Computed values

ordered In₀.₆₂₅Ga₀.₃₇₅As (Pm, No. 6), point defect V_As⁰ (site 5 of 8), supercell of 32 atoms
functional: HSE06
remark: doubtful
net spin magnetic moment per cell: 0.250 Bohr magnetons
max. atomic spin moment ms: 0.033 Bohr magnetons

molybdenum mononitride (P3m1, No. 156), point defect Sn_Mo, 1 of 18 replaced
functional: PBEsol
substitution energy E_sub: 3.48 eV